B- and P-doped silica glass with B:P:Si = 3:2:14 (simulated as Si<sub>28</sub>B<sub>6</sub>P<sub>4</sub>O<sub>75</sub>), reaction P-O + HF → P-F + H-O of one molecule with one P-O bond, in the reaction product of one representative 1.57 Å bond between the attacked P, bound to 4 O, and the leaving O, bridging 1 P and 1 Si at 134° by r2SCAN+rVV10 (remark: the glass is a bond-switching model) -> P(attacked)–O(leaving) distance 2.99 Å, distance between the attacked P and the F of the molecule 1.55 Å, r(F_mol···H_transferred) 4.13 Å, separation between the departing oxygen and the hydrogen being transferred 0.97 Å
Si<sub>32</sub>P<sub>4</sub>O<sub>74</sub> model of phosphosilicate glass with one phosphorus atom per eight silicon atoms, reaction P-O + H2 → P-H + H-O of one molecule with one P-O bond, in the pre-reactive complex for attack at P in 4-fold O coordination, at a typical 1.59 Å bond to a leaving O that links 2 P at an angle of 133° by r2SCAN+rVV10 (remark: the glass is a bond-switching model) -> P(attacked)–O(leaving) distance 1.59 Å, internuclear distance r between the target phosphorus and the molecule's hydrogen atom that attacks it 3.77 Å, H–H separation between the attacking and transferring atoms of the molecule 0.75 Å, separation between the departing oxygen and the hydrogen being transferred 2.92 Å